Simulation summary

Task: estimate the PBEsol result for a neutral V_Ta center in Ti₂TaNbSi₄ (space group Pmmm, orthorhombic) (32-atom cell, from the pure elements).
Answer: formation energy E_f 1.89 eV

Task: estimate the HSEsol result for Mg2SnGeN4 (space group Pc).
Answer: calculated bandgap 2.79 eV

Task: estimate the WC result for a thin film exposing the (110) face of FeNi (about 10 Å thick, with Mn for the outermost Fe).
Answer: vacuum work function 4.13 eV

Task: estimate the r2SCAN+rVV10 result for a 2D sheet of MoWO₆ (space group Pmn2₁, orthorhombic) (2 layers).
Answer: directional harmonic mean hole mass ⟨1/mh*⟩⁻¹ 1.152 m0